Calculations on Mn2Ti3N5 (space group P4/mmm) with r2SCAN+U yield a crystallographic density D_x of 5.56 g/cc, a decomposition energy (negative if stable) of 14 meV/atom and a total density of states (TDOS) at E_F of 0.34 per eV per atom.
Calculations on the (010) monoclinic Mn3Sc2Si surface (space group #5) with r2SCAN yield a surface formation energy of 1.72 J/m^2.
Calculations on monoclinic TiGe3 (space group #15) with r2SCAN yield a crystallographic density D_x of 5.91 g/cc, a decomposition energy (negative if stable) of 91 meV/atom, an atomisation energy per atom of 4.32 eV/atom and a total density of states (TDOS) at E_F of 0.27 per eV per atom.
With r2SCAN, we obtain for orthorhombic AlGe3N5 (space group #31) a net spin moment of 0.00 μ_B/atom.
With PBEsol, we obtain for tetragonal Sn3Pd11Ni2 (space group #123) a calculated band-gap energy of 0.00 eV.
With a fit to the RPA's screening (on r2SCAN's bands), we obtain for Li11TiP5 (space group Cm) an inverse screening length of 1.15 Å⁻¹.
Calculations on Ni2WO4(O2) (space group Pc) with r2SCAN+U yield a V/N of 10.3 Å³ per atom.
Calculations on orthorhombic ZnBiLaO4 (space group #19) with r2SCAN+rVV10 yield a calculated direct gap E_g^dir of 3.06 eV.